hexagonal Zr5ZnGe3 (zirconium zinc germanide) [P6_3/mcm]; r2SCAN; elastic shear modulus 73 GPa; Young's modulus of elasticity 185 GPa